Calculated properties

r²SCAN predicts that KU2N2Te2 [I4/mmm] has a formation energy of -1.55 eV per atom.

r²SCAN predicts that Hf3N4H2 [R-3m] has a formation energy of -1.39 eV per atom.

r²SCAN+rVV10 gives Mo15Sn2Bi2 [P4/mmm] a formation energy of 0.02 eV per atom.

r²SCAN+rVV10 gives KHf4Cu2Si4P2Se2F [I4/mmm] a formation energy of -1.12 eV per atom.

r²SCAN gives Al2CS [I-42d] a formation energy of -0.72 eV per atom.

HSE predicts that Na15LiSi7O20(O2)2 [P1] has a formation energy of -2.21 eV per atom.

r²SCAN gives Y8P3S4 [C2/m] a formation energy of -2.00 eV per atom.

r²SCAN+rVV10 predicts that Sr16Ge3As2Te7 [P1] has a formation energy of -1.45 eV per atom.

r²SCAN predicts that Si7O4N6 [Cmc2_1] has a formation energy of -1.82 eV per atom.

r²SCAN predicts that Zr8Ga3Ge11BiTe [Amm2] has a formation energy of -0.63 eV per atom.

r²SCAN predicts that PtGeSi [F-43m] has a formation energy of -0.32 eV per atom.

r²SCAN gives Sc4NbC4 [C2/m] a formation energy of -0.64 eV per atom.

r²SCAN+rVV10 gives LiP3 [Cmcm] a formation energy of -0.27 eV per atom.

r²SCAN gives RhPt4Ga2 [Ibam] a formation energy of -0.42 eV per atom.

r²SCAN gives ordered K0.5Na0.5C [Pnma] a formation energy of 0.10 eV per atom.

HSEsol gives Ag7BeCdIn23As16Se16 [P-42m] a formation energy of -0.43 eV per atom.

HSEsol predicts that BaCd18Zn17Se36 [P-4m2] has a formation energy of -0.80 eV per atom.

r²SCAN+U predicts that Ba2CuTeO6 [I4/mmm] has a formation energy of -2.09 eV per atom.

r²SCAN gives Mn2B [P-3m1] a formation energy of -0.01 eV per atom. Measurements on Mn2B (tetragonal, I4/mcm) find a formation enthalpy of -91.6 kJ/mol, or -0.316 eV/atom (298 K).

r²SCAN gives Zr4Nb4Si8Sb4Se3S [P4mm] a formation energy of -0.81 eV per atom.

r²SCAN predicts that Ni4Ga4Sn [P4/nmm] has a formation energy of -0.30 eV per atom.

HSE predicts that BaZn3(NH2)3F5 [P1] has a formation energy of -1.46 eV per atom.

r²SCAN predicts that Sr7Pb2Nb2N6 [C2] has a formation energy of -1.07 eV per atom.

r²SCAN+D4 predicts that La6C2As5H6 [R-3m] has a formation energy of -1.06 eV per atom.

r²SCAN+U predicts that Sn4W4O17 [P1] has a formation energy of -1.94 eV per atom.

HSE gives LiSc2Ti2N5 [C2] a formation energy of -1.69 eV per atom.

r²SCAN predicts that Si39BC39As [Cm] has a formation energy of -0.26 eV per atom.

r²SCAN+rVV10 predicts that Be2WO4N3F2 [Cmc2_1] has a formation energy of -2.13 eV per atom.

r²SCAN gives Mg3Co2Ga7 [C2/c] a formation energy of -0.20 eV per atom.

r²SCAN gives Y3PuGe3 [R3c] a formation energy of -0.91 eV per atom.

r²SCAN gives Pt5Hg3 [P4/mmm] a formation energy of 0.03 eV per atom.

HSE gives KGaZrSe4 [C2/m] a formation energy of -1.21 eV per atom.